Computed values

ordered Gd₂Te₀.₅Se₀.₅S₂ in P2/m was studied in r2SCAN+D3, where its volumetric mass density equals 6.20 g/cm3 and its energy relative to the most stable decomposition products equals 39 meV/atom.
Ti₃Rb₄F₁₂ in I4/mmm was studied in r2SCAN+U, where its calculated bandgap energy equals 0.00 eV.
TcFeF₇ in P1̄ was studied in r2SCAN+U, where its ΔEf equals -2.42 eV/atom.
Within r2SCAN, InIr₂La₂ in Cmmm is found to have a V/N of 24.9 Å^3/atom.
Within HSEsol, BiAgCs₂ in Cmcm is found to have a calculated minimum vertical gap between the valence and conduction bands of 1.38 eV, a volumetric mass density of 5.69 g/cm3 and an energy relative to the most stable decomposition products of -21 meV/atom.
Co₂La in R3m was studied in r2SCAN, where its ΔEf equals 0.07 eV/atom.
NiLuC₂ in P4/nmm was studied in r2SCAN, where its magnetization M equals 0.00 μB/atom.
PuCa₂F₇ in Immm was studied in r2SCAN, where its calculated minimum vertical gap between the valence and conduction bands equals 0.98 eV.
Within r2SCAN+U, Fe₂B₃O₈H₂ in Cm is found to have a largest local moment of 3.98 μ_B, a saturation magnetisation μ_0M_s of 0.00 T and a magnetic energy difference ΔE = E_other − EFM (lowest-energy other order) of -16 meV per magnetic atom.
Ir₃Se₂Br₅ in P1̄ was studied in r2SCAN+D4, where its magnetization M equals 0.00 μB/atom.
Within r2SCAN0, K₃BF₆ in I4/m is found to have a calculated minimum vertical gap between the valence and conduction bands of 10.19 eV, a volumetric mass density of 2.98 g/cm3 and an energy relative to the most stable decomposition products of 325 meV/atom.
Ba2RuPo6 in Fm-3m was studied in r2SCAN+rVV10, where its V/N equals 33.7 Å^3/atom.